Calculated properties

Task: estimate the transition-state theory on ωB97M-V//r2SCAN+rVV10 result for H2 adsorbed on a full inhibitor layer of (dimethylamino)dimethyl(octyl)silane (bound by SiMe2(nOct)(NMe2) + H* → SiC10H23* + C2H7N; 2.7 per nm²) on OH-terminated amorphous Al2O3 (7.2 OH nm⁻²) (A = 1.11 nm² per cell) (remark: r2SCAN+rVV10 missed its lab check on layers' densities and losses; includes a surface proton's move; one patch of a glass that a learned potential made; the slab has a lower form).
Answer: log10 k_des (k_des in s⁻¹) for desorption of the intact molecule at 150 °C 12.8 and log10 k_des (k_des in s⁻¹) for desorption of the intact molecule at 250 °C 13.0

Task: estimate the transition-state theory on optB88-vdW//r2SCAN+rVV10 result for HfCl4 adsorbed on a full inhibitor layer of aniline (bound by aniline + OH* → C6H6N* + H2O; 4.6 per nm²) on hydroxylated (-111) surface of monoclinic HfO2 with terminal and bridging OH coverages of 2.3 and 2.3 nm⁻², respectively (A = 1.31 nm² per cell) (remark: not checked against measurements; with estimated vibrations).
Answer: log10 k_des (k_des in s⁻¹) for desorption of the intact molecule at 150 °C 12.3

Q: What does transition-state theory on optB88-vdW//r2SCAN+rVV10 give for HfCl4 adsorbed on a full inhibitor layer of butanoic acid (bound by nPrCOOH → C4H7O2* + ½ H2; 6.1 per nm²) on bare Cu(111) slab (A = 1.48 nm² per cell) (remark: not checked against measurements; with estimated vibrations)?
A: The log10 k_des (k_des in s⁻¹) for desorption of the intact molecule at 150 °C is 11.8 and the log10 k_des (k_des in s⁻¹) for desorption of the intact molecule at 250 °C is 12.7.

Task: estimate the transition-state theory on optB88-vdW//r2SCAN+rVV10 result for H2 adsorbed on a full inhibitor layer of 1,2,4-triazole (bound by triazole → C2H2N3* + ½ H2; 5.6 per nm²) on bare (100) face of TiN (A = 1.78 nm² per cell) (remark: r2SCAN+rVV10 missed its lab check on layers' densities and losses).
Answer: log10 k_des (k_des in s⁻¹) for desorption of the intact molecule at 150 °C 12.9, log10 k_des (k_des in s⁻¹) for desorption of the intact molecule at 250 °C 12.9, log10 k_des (k_des in s⁻¹) for desorption of the intact molecule at 350 °C 12.8 and log10 k_des (k_des in s⁻¹) for desorption of the intact molecule at 450 °C 12.8

Task: estimate the transition-state theory on optB88-vdW//r2SCAN+rVV10 result for MoOCl4 adsorbed on α-cristobalite SiO2(101) surface with 4.9 Cl atoms per nm² (A = 1.63 nm² per cell) (remark: not checked against measurements).
Answer: log10 k_des (k_des in s⁻¹) for desorption of the intact molecule at 150 °C 10.9, log10 k_des (k_des in s⁻¹) for desorption of the intact molecule at 250 °C 12.1 and log10 k_des (k_des in s⁻¹) for desorption of the intact molecule at 350 °C 12.8

Task: estimate the transition-state theory on r2SCAN+rVV10 result for tris(tert-butoxy)(hydroxy)silane adsorbed on a full inhibitor layer of (dimethylamino)trimethylsilane (bound by SiMe3(NMe2) → SiC5H14N* + ½ H2; 2.0 per nm²) on bare Mo(110) (1.54 nm² cell) (remark: not checked against measurements; with estimated vibrations).
Answer: log10 k_des (k_des in s⁻¹) for desorption of the intact molecule at 150 °C 12.0

Q: What does transition-state theory on optB88-vdW//r2SCAN+rVV10 give for MoO2Cl2 adsorbed on a full inhibitor layer of octylphosphonic acid (bound by OctPO3H2 + NH2* → PC8H18O3* + NH3; 4.3 per nm²), less one molecule per cell, on amorphous Si3N4 with 4.3 NH2 and 4.3 NH per nm² (1.16 nm² cell) (remark: not checked against measurements; one patch of a glass that a learned potential made; the reference layer relaxed to a lower form; the slab has a lower form; with estimated vibrations)?
A: The log10 k_des (k_des in s⁻¹) for desorption of the intact molecule at 250 °C is 11.5 and the log10 k_des (k_des in s⁻¹) for desorption of the intact molecule at 400 °C is 12.6.

Q: What does transition-state theory on optB88-vdW//r2SCAN+rVV10 give for tetrakis(dimethylamido)hafnium adsorbed on a full inhibitor layer of butanethiol (bound by BuSH → C4H9S* + ½ H2; 5.3 per nm²) on W(110), with half a layer of O in threefold hollows (2×1) (1.70 nm² cell) (remark: not checked against measurements; with estimated vibrations)?
A: The log10 k_des (k_des in s⁻¹) for desorption of the intact molecule at 150 °C is 10.5 and the log10 k_des (k_des in s⁻¹) for desorption of the intact molecule at 250 °C is 12.2.

Task: estimate the transition-state theory on ωB97M-V//r2SCAN+rVV10 result for tetraisopropoxohafnium adsorbed on H-terminated Si(100)-(2×1), one H per surface dimer atom (A = 2.36 nm² per cell) (remark: not checked against measurements).
Answer: log10 k_des (k_des in s⁻¹) for desorption of the intact molecule at 150 °C 9.6, log10 k_des (k_des in s⁻¹) for desorption of the intact molecule at 250 °C 11.5 and log10 k_des (k_des in s⁻¹) for desorption of the intact molecule at 350 °C 12.7